Simulation summary

Compound	Case	Functional	Result
gas-phase protolysis Rh(EtCp)(cod) + HI → Rh(cod)I + EtCpH	EtCpH: 1-ethylcyclopentadiene, cod: 1,5-cyclooctadiene	ωB97X-D3(BJ)	Rh-I distance (new bond in the first product) 2.56 Å; Rh-I Mayer bond order (new bond in the first product) 0.90; Hirshfeld charge on the Rh in the first product 0.31 e; H-C distance (new bond in the second product) 1.11 Å; H-C Mayer bond order (new bond in the second product) 0.92
the gas-phase protolysis RhClI2 + HI → RhI3 + HCl	-	ωB97X-D3(BJ)	Rh-I distance (new bond in the first product) 2.45 Å; Rh-I Mayer bond order (new bond in the first product) 1.22; Hirshfeld charge on the Rh in the first product 0.24 e; H-Cl distance (new bond in the second product) 1.28 Å; H-Cl Mayer bond order (new bond in the second product) 0.99